Computed values

[PBE0] LiAg3Sr4As4 [I-42m]: theoretical band gap = 1.2 eV
[r²SCAN+D3(BJ)] InGaS3 [Cmc21], -0.75% biaxial strain in the (010) plane: longest distance from Ga to its first shell of neighbours = 2.330 Å, strain normal to the (010) plane = 0.603 %
[hybrid DFT (HSE06)] trigonal BeHg3Te4 [P3m1]: theoretical smallest direct gap = 0.428 eV
[optB88-vdW] Mg4IrAgGe2 [P-6m2]: density of states within about 0.2 eV of the Fermi level = 0.263 states/eV per atom